Calculated properties

[r²SCAN] germanium-doped Hf₀.₂₅Zr₀.₇₅O₂ in the polar Pca2_1 phase, Ge on 6.25% of cation sites, stress-free, one quasi-random Zr23Hf7Ge2O64 cell, single domain, axis 1 the long one and 3 along the polarization as counted from fluorite (remark: not checked against measurements): stiffness matrix element C11 = 280 GPa, stiffness matrix element C22 = 376 GPa, stiffness matrix element C33 = 382 GPa, stiffness matrix element C23 = 131 GPa, stiffness matrix element C13 = 83 GPa, stiffness matrix element C12 = 110 GPa
[r2SCAN-D4//PBE0-D3(BJ)] the gas-phase reaction InCp + NH3 → In(NH2) + CpH (remark: not checked against measurements; the saddle lies below the separated products; the barrier from the reactants' complex may be much higher): one-step barrier height in enthalpy at 298 K with respect to the free reactants = 92.6 kJ/mol